First-principles data

HSE06 on r2SCAN geometries run on InGaZnO4 (amorphous, low density, 5.24 g/cm³), O atom (bonded to 2 In, 1 Ga and 1 Zn at 1.88 to 2.32 Å), defect-free, melt-quenched sample 3 (remark: such values missed their lab check; a learned potential made the glass) finished: electric quadrupole coupling constant C_Q of the O-17 nucleus = -3.33 MHz
r2SCAN meta-GGA run on a-InGaZnO (In:Ga:Zn = 1:1:4), Zn atom (bonded to 4 O; 3.44 Å from the defect) at an O vacancy holding one H (charge -1; as H on metal; the missing O was bonded to 1 In, 1 Ga and 2 Zn; nearest metals Zn at 1.6 Å, In at 1.6 Å, Zn at 2.1 Å, Zn at 2.4 Å and Ga at 2.9 Å) (remark: such values missed their lab check; a learned potential made the glass; it may ionize in a larger cell; metals trap two of the electrons, and in HSE06 such forms are almost never as stable as charge +1; the sign means little, as η is near 1) finished: C_Q(⁶⁷Zn) = -23.3 MHz, quadrupolar asymmetry = 0.90
r2SCAN+rVV10//rev-vdW-DF2 run on Ti(N(CH3)2)Cp adsorbed on Si/Ti-terminated C54-TiSi2(131) (axes a < b < c) (remark: the same calculation in rev-vdW-DF2 missed its lab check) finished: ΔE_form (ref. Ti(s), CH4(g), NH3(g), H2(g)) = 3.92 eV
ωB97M-V//r2SCAN+rVV10 run on β-ZrF4(100) with one extra ZrF4 unit, reaction Zr* + F* + Hacac(g) → Zr(acac)* + HF(g) at the added Zr atom (originally bonded to 6 F), lateral cell area of 1.54 nm² (remark: not checked against measurements) finished: reaction energy of the ligand's uptake = -0.94 eV
harmonic transition-state theory on r2SCAN+rVV10//rev-vdW-DF2 run on reaction Ir(C2H4)2(acac)* → Ir(CH3C(O)CC(CH3)O)(C2H4)2* + H* on Ir(211), acac: acetylacetonate (remark: the same calculation in rev-vdW-DF2 missed its lab check on barriers; it probably has a faster way to split) finished: log10(kf/s⁻¹) at 200 °C = 4.9, log10(kf/s⁻¹) at 300 °C = 6.6, log10(kf/s⁻¹) at 400 °C = 7.7, log10 kb (s⁻¹ per site, unit coverages) at 300 °C = -10.5, common logarithm of the reaction probability per molecule striking the surface from the gas at 300 °C = 0.0
ωB97X-D3(BJ) run on transition state of the gas-phase insertion TiCpCl3 + SiCl2 → Ti(SiCl3)CpCl2, singlet PES finished: Ti···Cl separation in the bond undergoing cleavage = 2.29 angstrom, bond order (Mayer) of the Ti–Cl bond undergoing cleavage = 0.88, bond-forming Ti···Si distance = 3.33 angstrom, Mayer bond order between the bond-forming Ti and Si atoms = 0.14, bond-forming Si···Cl distance = 2.58 angstrom, Mayer bond order between the bond-forming Si and Cl atoms = 0.38
r2SCAN meta-GGA run on a-InGaZnO (In:Ga:Zn = 2:1:2), In atom (bonded to 5 O; to 6 O without the defect; 2.42 Å from the defect) at an O vacancy (charge +2; the missing O was bonded to 2 In and 1 Zn; nearest metals In at 2.1 Å, In at 2.4 Å, Zn at 2.7 Å, Ga at 3.1 Å and Zn at 3.4 Å) (remark: not checked against measurements; a learned potential made the glass; without the cell's charged background, about 0.2 eV higher per unit of positive charge; with the core hole its sign may differ) finished: In 1s XPS binding energy shift (initial-state approximation) referenced to the mean of all In sites in the defect-free film = 0.44 eV, initial-state indium 1s core-electron binding energy minus that of the same atom without the defect = 0.72 eV
r2SCAN meta-GGA run on w-AlN:Sb with Sb at 4.17% of cation sites, σ = 0, single SQS configuration, Al46Sb2N48 (remark: not checked against measurements) finished: a-axis lattice constant = 3.122 angstrom, lattice constant c = 5.054 angstrom
r2SCAN+rVV10 on rescaled PBEsol geometries run on Ni (Fm-3m), solute element Au at the (111)-oriented free surface, unreconstructed stepped (332) surface with 11.3 Å wide terraces separated by close-packed, {111}-microfaceted B steps, one Au every 7.3 Å along the step direction (remark: not checked against measurements) finished: step-edge binding energy Eb (most favourable terrace site to most favourable step site, positive for attraction to the step) = 0.25 eV, change in step energy per unit length on moving Au from the terrace to the step = -34 meV/Å, log₁₀ of the step/terrace Boltzmann population ratio per site at 25 °C (lowest-energy site of each, dilute limit) = 4.2, log₁₀ of the step/terrace Boltzmann population ratio per site at 200 °C (lowest-energy site of each, dilute limit) = 2.7, log₁₀ of the step/terrace Boltzmann population ratio per site at 400 °C (lowest-energy site of each, dilute limit) = 1.9
RPBE//r2SCAN+rVV10 run on TiN(100) surface, no adsorbates or surface termination groups, reaction Hf(NEtMe)4 → Hf(NEtMe)3* + NEtMe* (dissociative adsorption), 1.16 nm² slab cell (remark: r2SCAN+rVV10 missed its lab check on barriers; crowded by its periodic images) finished: transition state energy with respect to the isolated reactants = 2.39 eV, ΔE‡_rev = 0.87 eV
r2SCAN-D4//rev-vdW-DF2 run on solid Ga(C3H9As)Br3 (C3H9As has SMILES C[As](C)C), 2 formula units per primitive cell of the P21/m molecular crystal (remark: the same calculation in rev-vdW-DF2 missed its lab check on differences between like compounds) finished: E_sub (no ZPE or thermal corrections) = 107.2 kJ mol⁻¹, enthalpy of sublimation at 298 K = 102.8 kJ mol⁻¹, D4 vdW part of the vibrationless sublimation energy = 48.6 kJ mol⁻¹
r2SCAN+rVV10 run on pristine Ru(0001), inhibitor layer of methanethiol (bound by MeSH → CH3S* + ½ H2), 0.6 molecules per nm² in a 1.57 nm² surface cell finished: mean S–Ru bond distance between adsorbate and surface = 2.29 angstrom, mean charge of a molecule's largest adsorbed fragment from Bader analysis = -0.25 e, supercell dipole moment change from the uninhibited surface, positive when the positive end points to the vacuum = 0.47 e Å